{"formula": "hexagonal Fe3W2Si (10-10)", "sg": "P63/mmc, No. 194", "case": "8.1 Å thick film", "xc": "r²SCAN", "remark": "doubtful", "E_surf [J m⁻²]": 3.18}